Simulation summary

gas-phase dissociative ionization e⁻ + SbH2(NMe2) → SbH(NMe2) + H⁺ + 2 e⁻ by ωB97M-V//ωB97X-D3(BJ) (remark: not checked against measurements) → E_th (thermochemical, 0 K) 16.09 eV
gas-phase dissociative ionization e⁻ + GeH2(OMe)2 → GeH(OMe)2⁺ + H + 2 e⁻ by PBE0-D3(BJ)//ωB97X-D3(BJ) (remark: not checked against measurements) → E_th (thermochemical, 0 K) 10.44 eV
gas-phase dissociative ionization e⁻ + Se(NH2)(OiPr) → Se(NH2) + OiPr⁺ (rearranged) + 2 e⁻ by PBE0-D3(BJ)//ωB97X-D3(BJ) (remark: not checked against measurements) → E_th (thermochemical, 0 K) 7.82 eV
gas-phase dissociative electron attachment e⁻ + SiH2(NMe2) → SiH(NMe2) + H⁻ by ωB97M-V//ωB97X-D3(BJ) (remark: not checked against measurements) → E_th (thermochemical, 0 K) 1.27 eV
gas-phase dissociative ionization e⁻ + GaH(OiPr) → Ga(OiPr) + H⁺ + 2 e⁻ by r2SCAN-D4//ωB97X-D3(BJ) (remark: not checked against measurements) → E_th (thermochemical, 0 K) 14.81 eV
gas-phase ion-pair formation e⁻ + BMe(OH)2 → BMe(OH)⁺ + OH⁻ + e⁻ by PBE0-D3(BJ)//ωB97X-D3(BJ) (remark: not checked against measurements) → E_th (thermochemical, 0 K) 10.81 eV
TeO⁺ + Cl + 2e⁻ channel in electron ionization of gaseous TeOCl by ωB97M-V//ωB97X-D3(BJ) (remark: not checked against measurements) → E_th (thermochemical, 0 K) 11.89 eV
gas-phase dissociative ionization e⁻ + Si(nBu)Cl2 → Si(nBu)Cl⁺ + Cl + 2 e⁻ by r2SCAN-D4//ωB97X-D3(BJ) (remark: not checked against measurements) → E_th (thermochemical, 0 K) 11.24 eV
the gas-phase dissociative electron attachment e⁻ + MgBr → Mg + Br⁻ by CCSD(T)//ωB97X-D3(BJ) (remark: not checked against measurements) → E_th (thermochemical, 0 K) -0.67 eV
the gas-phase dissociative electron attachment e⁻ + Ir(O2CH)3 → Ir(O2CH)2⁻ + O2CH by r2SCAN-D4//ωB97X-D3(BJ) (remark: not checked against measurements; a ground state's spin is unsure) → E_th (thermochemical, 0 K) 1.87 eV
gas-phase dissociative electron attachment e⁻ + FeCp(CO)2 → Fe(CO)2⁻ + Cp by B2GP-PLYP-D3(BJ)//ωB97X-D3(BJ) (remark: not checked against measurements; the double hybrid and the other functionals disagree; spin-contaminated; a ground state's spin is unsure) → E_th (thermochemical, 0 K) 3.84 eV
the gas-phase dissociative electron attachment e⁻ + FeOF → FeF⁻ + O by PBE0-D3(BJ)//ωB97X-D3(BJ) (remark: not checked against measurements; a ground state's spin is unsure) → E_th (thermochemical, 0 K) 2.97 eV
gas-phase ion-pair formation e⁻ + V(OiPr) → V⁺ + OiPr⁻ + e⁻ by PBE0-D3(BJ)//ωB97X-D3(BJ) (remark: not checked against measurements) → E_th (thermochemical, 0 K) 8.94 eV
electron-impact ion-pair formation from gas-phase AlCl2(NiPr2) giving AlCl(NiPr2)⁺ and Cl⁻ by B2GP-PLYP-D3(BJ)//ωB97X-D3(BJ) (remark: not checked against measurements) → E_th (thermochemical, 0 K) 7.76 eV
gas-phase dissociative electron attachment e⁻ + ZrCp2Me2 → ZrCpMe2 + Cp⁻ by r2SCAN-D4//ωB97X-D3(BJ) (remark: not checked against measurements) → E_th (thermochemical, 0 K) 2.43 eV
I atom elimination from GeBr2I2 upon gas-phase electron capture to leave the GeBr2I⁻ anion by r2SCAN-D4//ωB97X-D3(BJ) (remark: not checked against measurements) → E_th (thermochemical, 0 K) -1.43 eV
dissociative electron attachment to gas-phase SiOCl(OH) yielding Cl⁻ and SiO(OH) by CCSD(T)//ωB97X-D3(BJ) (remark: not checked against measurements) → E_th (thermochemical, 0 K) 0.97 eV
gas-phase dissociative ionization e⁻ + Ti(MeCp)Cl3 → Ti(MeCp)Cl2 + Cl⁺ + 2 e⁻ by r2SCAN-D4//ωB97X-D3(BJ) (remark: not checked against measurements) → E_th (thermochemical, 0 K) 16.92 eV
electron-impact ion-pair formation from gas-phase SiH(OSiH3) giving Si(OSiH3)⁺ and H⁻ by ωB97M-V//ωB97X-D3(BJ) (remark: not checked against measurements) → E_th (thermochemical, 0 K) 8.48 eV
gas-phase dissociative ionization e⁻ + PMe2(OtBu) → PMe2 + OtBu⁺ (rearranged) + 2 e⁻ by B2GP-PLYP-D3(BJ)//ωB97X-D3(BJ) (remark: not checked against measurements) → E_th (thermochemical, 0 K) 9.48 eV
I atom elimination from TiI4 upon gas-phase electron capture to leave the TiI3⁻ anion by r2SCAN-D4//ωB97X-D3(BJ) (remark: not checked against measurements) → E_th (thermochemical, 0 K) 0.35 eV
the gas-phase dissociative electron attachment e⁻ + Pt(CO)2(PF3) → Pt(CO)2⁻ + PF3 by PBE0-D3(BJ)//ωB97X-D3(BJ) (remark: not checked against measurements) → E_th (thermochemical, 0 K) 0.07 eV
reaction Te(SiH3)(g) + e⁻ → Te(g) + SiH3⁺(g) + 2e⁻ by B2GP-PLYP-D3(BJ)//ωB97X-D3(BJ) (remark: not checked against measurements) → E_th (thermochemical, 0 K) 10.66 eV
the gas-phase dissociative ionization e⁻ + IF3 → IF2⁺ + F + 2 e⁻ by r2SCAN-D4//ωB97X-D3(BJ) (remark: not checked against measurements) → E_th (thermochemical, 0 K) 13.01 eV